r²SCAN run on interstitial hydrogen in amorphous InGaZnO4 quenched at 270 K/ps, 168-atom cell, configuration 6 (remark: a learned potential made the glass; not checked against measurements; the RPA puts such levels lower in energy) finished: thermodynamic transition level (+1/-1) below EC (most favorable site per charge state, only hydride configurations at q = -1) = -1.13 eV, energy separation EC − ET for the +1/-1 transition between the lowest-energy sites of the two charge states = -0.62 eV
HSE06 (relaxed in HSE06) run on O interstitial in 1:1:2 (In:Ga:Zn) amorphous In-Ga-Zn oxide, site relaxing to an O–O peroxide dimer in the 0 charge state, with neighbors Ga at 1.94 Å and Zn at 1.98 and 2.24 Å on one end, Zn at 2.09 and 2.22 Å on the other (remark: a learned potential made the glass; not checked against measurements, and a related check on crystals missed; one site in one model) finished: acceptor level (0/1-) below Ec = 0.87 eV, double acceptor level (1-/2-) below Ec = 1.39 eV, transition level (0/2-) above Ev = 1.37 eV, acceptor level (0/1-) above Ev = 1.63 eV, double acceptor level (1-/2-) above Ev = 1.11 eV
r²SCAN run on substitutional nitrogen impurity (N_O) in an amorphous oxide of In and Ga in the atomic ratio 3:1, mean value over the sites (remark: a learned potential made the glass; not checked against measurements, and a related check on crystals missed; a single hole may be bound too weakly) finished: donor level (1+/0) below Ec = 0.29 eV, acceptor level (0/1-) below Ec = 0.37 eV, donor level (1+/0) above Ev = 1.01 eV, acceptor level (0/1-) above Ev = 0.92 eV
HISS run on missing oxygen atom in amorphous In-Ga-Zn oxide with In, Ga and Zn in the atomic ratio 3:1:2, 168-atom cell, configuration 2 (remark: a learned potential made the glass; not checked against measurements) finished: energy separation EC − ET for the +2/0 transition between the lowest-energy sites of the two charge states = 0.01 eV
r²SCAN run on interstitial O in amorphous In-Ga oxide (In:Ga = 1:5), at a site where it rests at charge 0 as a peroxide ion, with O bonded to Ga at 1.88 Å, In at 2.13 Å, and O bonded to Ga at 1.86 Å (remark: a learned potential made the glass; not checked against measurements, and a related check on crystals missed; a single hole may be bound too weakly; one site in one model) finished: acceptor level (0/1-) below Ec = 0.92 eV, acceptor level (0/1-) above Ev = 1.12 eV
HISS run on substitutional nitrogen impurity (N_O) in an amorphous oxide of In and Zn in the atomic ratio 2:1, 4-fold O site, pre-defect distances 1.96/2.04 Å to Zn and 2.13/2.20 Å to In (remark: a learned potential made the glass; not checked against measurements, and a related check on crystals missed; a single hole may be bound too weakly; one site in one model) finished: donor level (1+/0) below Ec = 0.80 eV, acceptor level (0/1-) below Ec = 1.12 eV, donor level (1+/0) above Ev = 2.03 eV, acceptor level (0/1-) above Ev = 1.72 eV
HSE06 (relaxed in HSE06) run on missing oxygen atom in amorphous In-Ga-Zn oxide with In, Ga and Zn in the atomic ratio 3:2:1, average of all samples (remark: a learned potential made the glass; not checked against measurements; the RPA puts such levels lower in energy) finished: energy separation EC − ET for the +2/0 transition between the lowest-energy sites of the two charge states = -0.15 eV
r²SCAN run on F_O in amorphous In-Ga-Zn-O (In:Ga:Zn = 10:1:1), first shell of the O site before the defect is introduced: Zn at 2.03 Å, In at 2.13, 2.16 and 2.37 Å (remark: a learned potential made the glass; not checked against measurements; one site in one model; in a larger cell the conduction band may take its electrons) finished: transition level (1+/1-) below Ec = -0.83 eV
DD-PBE0 run on H interstitial in 3:1:1 (In:Ga:Zn) amorphous In-Ga-Zn oxide, 168-atom cell, configuration 5 (remark: a learned potential made the glass; not checked against measurements) finished: thermodynamic transition level (+1/-1) below EC (most favorable site per charge state, only hydride configurations at q = -1) = -0.65 eV, energy separation EC − ET for the +1/-1 transition between the lowest-energy sites of the two charge states = -0.22 eV
HSE06 (relaxed in HSE06) run on F_O in amorphous In-Ga-Zn-O (In:Ga:Zn = 5:1:3), first shell of the O site before the defect is introduced: Zn at 2.10 Å, In at 2.10, 2.12 and 2.33 Å (remark: a learned potential made the glass; not checked against measurements; one site in one model; the ion has left its site, so it's more like an interstitial near a neutral vacancy) finished: transition level (1+/1-) below Ec = -0.77 eV
DD-PBE0 run on interstitial O2 in amorphous Ga-Zn-O (Ga:Zn = 1:1), at a site next to a void, relaxing in charge state 0 to triplet O2 with one O–Zn bond of 2.46 Å and the other O not bonded to any metal (remark: a learned potential made the glass; not checked against measurements, and a related check on crystals missed; one site in one model) finished: transition level (0/2-) below Ec = 1.32 eV, acceptor level (0/1-) below Ec = 1.20 eV, double acceptor level (1-/2-) below Ec = 1.44 eV
DD-PBE0 run on interstitial O2 in amorphous In-Zn-O (In:Zn = 1:3), at a site beside a void where it rests at charge 0 as a triplet O2 molecule, with O bonded to Zn at 2.36 Å, and O bonded to Zn at 2.31 Å (remark: a learned potential made the glass; not checked against measurements, and a related check on crystals missed; one site in one model) finished: double acceptor level (1-/2-) below Ec = 0.87 eV
HISS run on self-trapped-hole peroxide center with net charge +2 in amorphous Ga-Zn mixed oxide ([Ga]:[Zn] = 2:1), localized within a few Å of an O site at the valence band maximum, originally coordinated by one Ga (1.85 Å) and two Zn (1.91, 1.94 Å) (remark: a learned potential made the glass; not checked against measurements, and a related check on crystals missed; one site in one model) finished: transition level (2+/0) below Ec = 3.24 eV, transition level (2+/0) above Ev = 1.01 eV
HSE06 run on H interstitial in 1:1:4 (In:Ga:Zn) amorphous In-Ga-Zn oxide, 156-atom cell, configuration 1 (remark: a learned potential made the glass; not checked against measurements; the RPA puts such levels lower in energy) finished: thermodynamic transition level (+1/-1) below EC (most favorable site per charge state, only hydride configurations at q = -1) = -0.85 eV, energy separation EC − ET for the +1/-1 transition between the lowest-energy sites of the two charge states = -0.46 eV
HSE06 (relaxed in HSE06) run on substitutional fluorine impurity (F_O) in an amorphous oxide of In and Zn in the atomic ratio 1:5, 4-fold O site, pre-defect Zn–O distances 1.96/1.99/2.01/2.09 Å (remark: a learned potential made the glass; not checked against measurements; one site in one model; includes a lasting rearrangement of the glass) finished: transition level (1+/1-) below Ec = -0.98 eV
r²SCAN run on O at an interstitial site in amorphous In-Ga oxide (In:Ga = 1:1 at. ratio), at a site where it rests at charge 0 as a peroxide ion, with O bonded to Ga at 1.96 Å, Ga at 2.01 Å, and O bonded to Ga at 1.89 Å (remark: a learned potential made the glass; not checked against measurements, and a related check on crystals missed; the RPA puts such levels lower in energy; one site in one model) finished: transition level (0/2-) below Ec = 0.80 eV